DFT results

In2Ga17 in R-3m, no. 166 | r2SCAN | n(In 5s) per atom summed over filled states: 1.2 | centroid of the occupied In 5s PDOS (EF = 0): -4.03 eV | n(In 5p) per atom summed over filled states: 1.4 | centroid of the occupied In 5p PDOS (EF = 0): -4.65 eV | n(Ga 4s) per atom summed over filled states: 1.2 | centroid of the occupied Ga 4s PDOS (EF = 0): -5.60 eV
KEuW2O8 in C2/c, no. 15 | r2SCAN | Pugh's ductility index (B/G): 2.18 | speed of longitudinal sound waves: 4.61 km s⁻¹ | transverse wave speed cT: 2.46 km s⁻¹ | Debye-averaged speed of sound: 2.75 km s⁻¹ | characteristic Debye temperature Θ: 343 K | minimum phonon thermal conductivity: 0.93 W/(m·K)